Crystal & Space group & Method & Result \\
\hline
cubic Pr$_{3}$Ni$_{6}$Si$_{2}$ & Im-3m & r2SCAN & bulk modulus 111 GPa \\
tetragonal MnFeZn$_{6}$ & P4/mmm & r2SCAN & width of hyperbolic range 0.00 eV; mean interband ε2 from 800 to 2500 nm 19 \\
tetragonal La$_{8}$BiSb$_{5}$ & I-4 & r2SCAN+rVV10 & energy of formation -1.3 eV/atom \\
Pt9AuGa2 & P4/mmm & r2SCAN & mean Bader basin volume (Pt) 16.3 Å³; mean Bader basin volume (Au) 15.8 Å³; mean Bader basin volume (Ga) 10.1 Å³ \\